Computed values

Compound  Symmetry  System  Method  Remark  Formation energy E_f [eV]
Si4N4SeO  Cm  point defect N_i^{0}, 30-atom cell, chemical potentials of the pure elements  SevenNet-0+D3(BJ) (machine-learned potential)  -  3.38
WMo3N4  P-6m2  neutral N vacancy (next to 6 Mo), 32-atom cell, from the pure elements  PET-MAD-S 1.6 (machine-learned potential)  -  1.47
In2CS  R3m  point defect Vac_C^{0}, 28-atom cell, chemical potentials of the pure elements  WC  doubtful: it includes the strain energy of another functional's geometry  -0.78
Pd5Al3  Pbam  point defect Vac_Pd^{0} (next to 5 Al and 7 Pd), aluminum-rich, 32 atoms/cell  PET-OMat-S (machine-learned potential)  -  0.22
Pb6S5Se  P2/m  neutral S vacancy (site 3 of 3), 24-atom cell, from the pure elements  PET-OMAD-S (machine-learned potential)  -  2.21
ZrTiPt2Sn2  R3m  point defect Vac_Sn^{0} (4-fold site), 24-atom cell, chemical potentials of the pure elements  GGA-PBEsol  doubtful: it includes the strain energy of another functional's geometry  4.46
NbTiS4  P-6m2  point defect Ti_Nb^{0}, 24-atom cell, chemical potentials of the pure elements  r²SCAN+D3(BJ)  -  -0.26
HfZrS4  -  point defect Vac_S^{0} (next to 2 Hf and 1 Zr) in a sheet, 36-atom cell, chemical potentials of the pure elements  GGA-PBEsol  -  3.09
HInO2  Pmn2_1  point defect H_i^{0}, 32-atom cell, chemical potentials of the pure elements  vdW-DF2  doubtful: it includes the strain energy of another functional's geometry  1.57
K3B2Ta2NbO12  Amm2  point defect B_i^{0}, 40-atom cell, chemical potentials of the pure elements  MACE-MPA-0 (machine-learned potential)  -  3.02
Li2TaNbO6  R3  point defect Li_Nb^{0}, 40-atom cell, chemical potentials of the pure elements  PW91  doubtful: it includes the strain energy of another functional's geometry  11.71
W4GeSi7  Amm2  neutral Si vacancy (site 4 of 5), 36-atom cell, from the pure elements  r²SCAN  -  2.54
MgZnO2  R-3m  point defect F_i^{0}, 28-atom cell, chemical potentials of the pure elements  r²SCAN+D4  doubtful: it includes the strain energy of another functional's geometry  1.64
Pb3Sn2S4Se  Cm  neutral Sn-on-Pb antisite (site 3 of 3), 30-atom cell, from the pure elements  r²SCAN  doubtful: it includes the strain energy of another functional's geometry  0.60
pyrite-type gold diantimonide  -  point defect Sb_Au^{0}, gold-rich, 24 atoms/cell  MACE-MPA-0 (machine-learned potential)  -  1.01
SrCu2Sb2  P4/nmm  point defect Vac_Sb^{0} (4-fold site), 30-atom cell, chemical potentials of the pure elements  r²SCAN  doubtful: it includes the strain energy of another functional's geometry  0.39
CsSb2S4  P-1  point defect Vac_Sb^{0} (site 2 of 2), 28-atom cell, chemical potentials of the pure elements  GGA-PBE  -  2.65
SnGeSi2C4  Pm  point defect Ge_Sn^{0}, 32-atom cell, chemical potentials of the pure elements  GGA-PBE  doubtful: it includes the strain energy of another functional's geometry  -1.60
magnesium peroxide  Pa-3  point defect Vac_Mg^{0}, magnesium-rich, 24 atoms/cell  r²SCAN  -  8.93
LiMg2Pt  Fm-3m  neutral Mg vacancy, 32-atom cell, from the pure elements  optB88-vdW  doubtful: it includes the strain energy of another functional's geometry  0.87
YTaO4  P21  neutral Y vacancy, 24-atom cell, from the pure elements  PET-OMat-S (machine-learned potential)  -  12.12
Ti6CN5  P-1  point defect C_i^{0}, 24-atom cell, chemical potentials of the pure elements  r²SCAN  -  6.06
Cd2SnO4  Pbam  neutral Cd-on-Sn antisite, 28-atom cell, from the pure elements  DFT-LDA  doubtful: it includes the strain energy of another functional's geometry  4.76
TaNbO5  Pmc2_1  point defect O_i^{0}, 28-atom cell, chemical potentials of the pure elements  r²SCAN  doubtful: it includes the strain energy of another functional's geometry  1.35